## amorphous As45In15Se40
r2SCAN+rVV10 results
remark: a learned potential made the glass; this method failed its lab check; its conductivities tend to be low
vibrational thermal conductivity at 600 K in the Allen–Feldman model: 0.166 W m-1 K-1

## amorphous Al9Y
DFT (r2SCAN) results
remark: a learned potential made the glass; some cells are partly ordered; this method failed its lab check
κ_tot(300 K): 13.7 W m-1 K-1
κel(300 K): 12.9 W m-1 K-1
lattice thermal conductivity κL at 300 K: 0.78 W m-1 K-1

## amorphous InGaSeS (atomic ratio In:Ga:Se:S = 20:8:6:66)
r2SCAN+rVV10 results
remark: a learned potential made the glass; its conductivities tend to be high
minimum thermal conductivity at 300 K (Cahill-Pohl model): 0.42 W m-1 K-1
high-temperature amorphous limit of thermal conductivity (Cahill–Pohl): 0.43 W m-1 K-1
longitudinal speed of sound: 3.19 km/s
shear wave speed: 1.76 km/s

## amorphous Al2HfO5, Al-site B (B_Al), arithmetic mean over sites
DFT (r2SCAN) results
remark: the same calculation in HSE06 failed its lab check; a learned potential made the glass
(+1/0) thermodynamic transition level above the valence band edge: 0.10 eV
(0/−1) thermodynamic transition level above the valence band edge: 4.35 eV